DFT results

α-AlF3(01-12) at its sixfold site, reaction Al(NMe2)* + F* + Ga(NMe2)3(g) → Al(NMe2)2* + GaF(NMe2)2(g) at a top Al atom (originally bonded to 6 F), 1.92 nm² cell
functional: RPBE//r2SCAN+rVV10
remark: not checked against measurements; a state may be metastable
energy change on ligand uptake: 1.28 eV

adatom on Co(0001), reaction Co* + Hhfac(g) → Co(hfac)* + 0.5 H2(g) at the added Co atom (originally bonded to 3 Co), 1.31 nm^2 surface supercell
functional: rev-vdW-DF2//r2SCAN+rVV10
remark: not checked against measurements; a state may be metastable
energy change on ligand uptake: -1.40 eV

fluorinated monoclinic ZrO2(-111), with 18.0 F per nm², reaction Zr* + N2H4(g) → Zr(N2H4)* at a top Zr atom (originally bonded to 6 F; already out on the surface, 6.4 Å from its lattice site), in a rebuilt form of the surface, 1.33 nm² cell
functional: ωB97M-V//r2SCAN+rVV10
remark: not checked against measurements; a state may be metastable; includes a rearrangement of the surface; the surface has many rebuilt forms, and lower ones may exist; the surface is metastable, as it has a lower form
energy change on ligand uptake: -1.49 eV

(01-12) facet of InF3, reaction In* + F* + Htfac(g) → In(tfac)* + HF(g) (tfac = trifluoroacetylacetonate) at a top In atom (originally bonded to 6 F), 1.17 nm^2 surface supercell
functional: HSE06-D3(BJ)//r2SCAN+rVV10
remark: not checked against measurements
energy change on ligand uptake: -0.41 eV

(001) facet of SnF4, reaction Sn(HCOO)2* + F* + HCOOH(g) → Sn(HCOO)3* + HF(g) at a top Sn atom (originally bonded to 6 F), 1.65 nm^2 surface supercell
functional: ωB97M-V//r2SCAN+rVV10
remark: not checked against measurements
energy change on ligand uptake: 0.03 eV

(111) facet of BaF2, reaction Ba(NH3)* + NH3(g) → Ba(NH3)2* at a top Ba atom (originally bonded to 7 F), 1.48 nm^2 surface supercell
functional: ωB97M-V//r2SCAN+rVV10
remark: not checked against measurements
energy change on ligand uptake: -0.40 eV

clean bixbyite In2O3(111), reaction InCl3* + CO(g) → InCl3(CO)* at a top In atom (originally bonded to 5 O), 1.78 nm^2 surface supercell
functional: ωB97M-V//r2SCAN+rVV10
remark: not checked against measurements; a state may be metastable; the last uptake includes an O atom's return to its site
energy change on ligand uptake: 0.27 eV

HfF4 (100) with one HfF4 unit added, reaction HfH* + F* + H2(g) → HfH2* + HF(g) at the added Hf atom (originally bonded to 6 F), 1.52 nm^2 surface supercell
functional: HSE06-D3(BJ)//r2SCAN+rVV10
remark: not checked against measurements
energy change on ligand uptake: 1.95 eV

F-terminated α-Al2O3(0001) (10.2 F/nm²), reaction Al* + PEt3(g) → Al(PEt3)* at a top Al atom (originally bonded to 3 F and 3 O), for a reconstructed variant of the surface, lateral cell area 1.37 nm²
functional: rev-vdW-DF2//r2SCAN+rVV10
remark: not checked against measurements; the surface has many rebuilt forms, and lower ones may exist
energy change on ligand uptake: -2.07 eV

amorphous GaF3, reaction Ga(HCOO)* + F* + HCOOH(g) → Ga(HCOO)2* + HF(g) at a top Ga atom (originally bonded to 5 F), 1.39 nm² cell
functional: HSE06-D3(BJ)//r2SCAN+rVV10
remark: not checked against measurements; one site of one small amorphous model
energy change on ligand uptake: -0.25 eV

GaN(0001):F (3 F per 4 top Ga), reaction Ga(OCH3)2* + F* + Si(CH3)3(OCH3)(g) → Ga(OCH3)3* + SiF(CH3)3(g) at a top Ga atom (originally bonded to 3 N and 3 F), 1.40 nm^2 surface supercell
functional: rev-vdW-DF2//r2SCAN+rVV10
remark: not checked against measurements; a state may be metastable; the polar slab has an unscreened field
energy change on ligand uptake: -0.61 eV